First-principles data

r2SCAN+rVV10 gives Mg3HgPo4 (I-42m, No. 121) a heat of formation of -0.54 eV/atom.